DFT results

| compound | space group | system | functional | remark | result |
|---|---|---|---|---|---|
| rhombohedral InAl₃BP₅ | No. 160 | - | PET-MAD-S 1.6 (machine-learned potential) | - | bulk elastic modulus 85 GPa |
| Ge2N2O | Cmc21 | - | DFT-PBEsol | - | electron effective mass 0.32 m_e |
| Mn7Fe | I4/mmm | - | DFT-PBEsol | - | near-Fermi-level density of states (DOS, window half-width ≈ 0.2 eV) 1.335 states/eV per atom; degree of spin polarisation around EF -8.06 %; maximum local spin moment 1.342 Bohr magnetons |
| trigonal CsRbCaFeH₆ | No. 156 | - | DFT-HSE06 | doubtful | harmonic mean of the directional hole effective masses 8.896 m_e |
| tetragonal Ta₄Fe₂NiPdSn₄ | No. 82 | - | MACE-MPA-0 (machine-learned potential) | - | C44 53.69 GPa; Poisson's ratio (Hill) 0.355; longitudinal sound velocity vl (polycrystalline) 4.877 km s⁻¹; transverse wave speed cT in a polycrystalline solid 2.309 km s⁻¹; elastic-constant Debye temperature TD 294.4 K |
| triclinic intermetallic Fe₁₀CoNi | No. 2 | - | DFT-HSE06 | - | volume 12.1 Å^3/atom |
| triclinic intermetallic HfZn₃AlGa₂ | No. 1 | - | vdW-DF | doubtful: it includes the strain energy of another functional's geometry | energy relative to the C2/m ordering with 67% unlike pairs 0.547 meV per atom |
| tetragonal intermetallic WFeCo₆ | No. 123 | - | DFT-PBEsol | not the ground state; doubtful | near-Fermi-level density of states (DOS, window half-width ≈ 0.4 eV) 1.373 states/eV per atom; degree of spin polarisation around EF -15.16 % |
| monoclinic CdSn₂O₂Cl₂ | No. 12 | - | HSE06+BSE | - | RI at 589 nm (incl. excitons) 2.471 |
| orthorhombic intermetallic Ta₅In₃ | No. 65 | - | HSE12s | - | calculated band gap 0.00 eV |
| orthorhombic ordered Zr₀.₅Ti₂.₅S₄ | No. 65 | +1.5% uniaxial strain along [001] | DFT-r2SCAN | - | unit cell dimension a 6.950 Å; unit cell dimension b 9.738 Å; cell parameter along the c axis 7.142 Å; ρ_calc 4.034 g cm⁻³; average nearest-neighbor distance ⟨dNN⟩ 2.460 Å; d_min(Ti–first shell) 2.435 Å |
| tetragonal intermetallic KZnBi | No. 129 | - | DFT-PBEsol | - | C44 8.19 GPa; Poisson's ratio (Hill) 0.286; longitudinal sound velocity vl (polycrystalline) 2.517 km s⁻¹; transverse wave speed cT in a polycrystalline solid 1.377 km s⁻¹; elastic-constant Debye temperature TD 147.2 K |
| orthorhombic GeBrF₃ | No. 36 | at 3 GPa | rVV10 | - | electron effective mass 0.45 m_e |
| HfPdAg | I4mm | - | HSE12s | - | calculated band gap 0.00 eV |
| orthorhombic intermetallic FeMn₆Pd | No. 25 | - | MACE-MPA-0 (machine-learned potential) | - | isotropic shear modulus μ (Hill approximation) 62.97 GPa; Young's modulus E in the Hill approximation 159.3 GPa; Poisson's ratio (Hill) 0.265; longitudinal sound velocity vl (polycrystalline) 4.788 km s⁻¹; transverse wave speed cT in a polycrystalline solid 2.708 km s⁻¹; elastic-constant Debye temperature TD 392.9 K |
| orthorhombic Au₂TlInS₄ (gold thallium indium sulfide) | No. 17 | - | DFT-PBEsol | - | near-Fermi-level density of states (DOS, window half-width ≈ 0.4 eV) 0.208 states/eV per atom |
| cubic Nb₄Mn₄Ni₄Tl₃Ga | No. 215 | - | DFT (LDA) | not the ground state | near-Fermi-level density of states (DOS, window half-width ≈ 0.4 eV) 1.046 states/eV per atom; maximum local spin moment 0.000 Bohr magnetons |
| monoclinic TiVSn₂S₈ (titanium vanadium tin sulfide) | No. 10 | - | r2SCAN+D3(BJ) | - | near-Fermi-level density of states (DOS, window half-width ≈ 0.4 eV) 0.271 states/eV per atom; degree of spin polarisation around EF 58.81 %; maximum local spin moment 1.130 Bohr magnetons |
| hexagonal intermetallic Mn₂Pb | No. 189 | - | DFT-r2SCAN | - | near-Fermi-level density of states (DOS, window half-width ≈ 0.2 eV) 0.645 states/eV per atom; degree of spin polarisation around EF -36.60 %; maximum local spin moment 3.664 Bohr magnetons |
| Cu2InGaS4 | I-42m | - | DFT-PBEsol | - | isotropic shear modulus μ (Hill approximation) 31.17 GPa; Young's modulus E in the Hill approximation 82.98 GPa; C11 107.8 GPa; C12 71.86 GPa; C13 68.26 GPa |
| orthorhombic La₄Sc₄Ge₄CN | No. 65 | +2.4% uniaxial strain along [100] | DFT-PBEsol | - | near-Fermi-level density of states (DOS, window half-width ≈ 0.4 eV) 0.504 states/eV per atom; strain energy 6.740 meV per atom; uniaxial stress (tension positive) 4.181 GPa |
| TiNi4Cu5 | P4/mmm | - | mBEEF | doubtful: a missing or small moment may come from starting with too little spin, or none | near-Fermi-level density of states (DOS, window half-width ≈ 0.2 eV) 1.125 states/eV per atom |
| triclinic C₆H₁₂N₂PdS₄ | No. 2 | - | rev-vdW-DF2 | - | harmonic mean of the directional hole effective masses 2.789 m_e |
| rhombohedral Ti₂SiN | No. 166 | on the lattice of Ti2GeN | DFT-HSE06 | - | calculated band gap 0.00 eV |